When Hg substituting for Al (site 2 of 2) in TiNbRu4Al2 [P4/mmm] (1 in 8) is calculated with PET-OMat-S (machine-learned potential), the substitution energy E_sub is 3.43 eV.
When hexagonal ZnRbBr3 [No. 194] is calculated with DFT (PBEsol), the ⟨ε∞⟩ is 3.565, the orientationally averaged refractive index in the long-wavelength limit is 1.888 and the refractive index difference ne − no is 0.061.
When monoclinic GaIn4As2Sb3(010) [No. 8] (t_film = 4.4 Å) is calculated with PBEsol+D3, the ionization potential (IP) is 4.88 eV.
When ThBi2 [P4/nmm] is calculated with r2SCAN meta-GGA, the cell length a is 4.542 Å, the c is 9.374 Å, the ρ_calc is 11.16 g/cc, the mean nearest-neighbour distance is 3.278 Å and the minimum interatomic distance is 3.212 Å. Measurements on it find a = 4.492 Å (C38).